First-principles data

At the rev-vdW-DF2 with HSE06 band edges level, Nb at a substitutional site in Ge-I (atoms exchanged with reservoirs of the pure elements) (remark: an unsure finite-size correction; not checked against measurements) shows a defect formation energy at mid-gap of 2.31 eV and an equilibrium charge state for a mid-gap Fermi level of 0.00 e.

At the r2SCAN with HSE06 band edges level, Gd on Si's site in GeSi3 (P-4m2) (an ordered alloy, on the 2g site with 2 Si + 2 Ge neighbours at a mean 2.38 Å, with the pure elements as reservoirs) (remark: not converged with the cell's size; the guest's 4f shell is frozen; not checked against measurements) shows a defect formation energy at mid-gap of 2.10 eV and an equilibrium charge state for a mid-gap Fermi level of 0.00 e.